formula  method  remark  result
layered LiNbO2 (0001) deposited on trigonal Si3N4 (10-10)  r²SCAN+rVV10 with HSE06 band edges  -  valence band step from Si3N4 to LiNbO2 2.86 eV; conduction band step from Si3N4 to LiNbO2 -0.924 eV
zinc-blende ZnTe (100) deposited on tetragonal BiOBr (001)  r²SCAN+rVV10 with HSE06 band edges  -  valence band step from BiOBr to ZnTe 2.82 eV; conduction band step from BiOBr to ZnTe 2.06 eV
tetragonal Sr3SiO5 (101) deposited on hexagonal CdS (10-10)  r²SCAN+rVV10 with HSE06 band edges  -  valence band step from CdS to Sr3SiO5 -0.572 eV; conduction band step from CdS to Sr3SiO5 2.85 eV
orthorhombic Zn2SnO4 (100) [spinel (110)] deposited on cubic BeSe (110)  r²SCAN+rVV10 with HSE06 band edges  -  valence band step from BeSe to Zn2SnO4 -1.58 eV; conduction band step from BeSe to Zn2SnO4 -2.10 eV
P4/nmm SmSF(001) on Fm-3m NaCl(100)  r²SCAN+rVV10 with HSE06 band edges  4f levels left out  valence band step from NaCl to SmSF 2.21 eV; conduction band step from NaCl to SmSF -2.44 eV
orthorhombic CrSBr (001) deposited on tetragonal La2O2Te (101)  r²SCAN+rVV10 with HSE06 band edges  -  valence band step from La2O2Te to CrSBr -1.78 eV; conduction band step from La2O2Te to CrSBr -2.66 eV
cubic AgBr (110) deposited on cubic Ge (110), fit 2  r²SCAN+rVV10 with HSE06 band edges  -  valence band step from Ge to AgBr -1.60 eV; conduction band step from Ge to AgBr -0.328 eV
cubic GeTe (100) deposited on cubic AgCl (100)  r²SCAN+rVV10 with HSE06 band edges  -  valence band step from AgCl to GeTe 1.20 eV; conduction band step from AgCl to GeTe -0.878 eV
rhombohedral InSe (0001) deposited on hexagonal MoSe2 (0001)  r²SCAN+rVV10 with HSE06 band edges  -  valence band step from MoSe2 to InSe -0.180 eV; conduction band step from MoSe2 to InSe -0.457 eV
emplectite BiCuS2 (001) deposited on β-Ba2TiO4 (001)  r²SCAN+rVV10 with HSE06 band edges  -  valence band step from Ba2TiO4 to BiCuS2 0.826 eV; conduction band step from Ba2TiO4 to BiCuS2 -3.74 eV
rhombohedral TlBiS2 (10-14) deposited on rhombohedral GeTe (11-20)  r²SCAN+rVV10 with HSE06 band edges  -  valence band step from GeTe to TlBiS2 -0.205 eV; conduction band step from GeTe to TlBiS2 -0.513 eV
hexagonal MoS2 (0001) deposited on orthorhombic KO (111)  r²SCAN+rVV10 with HSE06 band edges  -  valence band step from KO to MoS2 -0.158 eV; conduction band step from KO to MoS2 -2.95 eV